Simulation summary

r2SCAN predicts that an O interstitial defect (O(i)) in TaN [P-6m2] (energetically preferred site, O with 3 Ta and 6 N neighbors) has a minimum O-Ta distance of 1.86 angstrom, a minimum O-N distance of 2.36 angstrom and a d(O–nearest ideal Ta site) of 1.70 angstrom.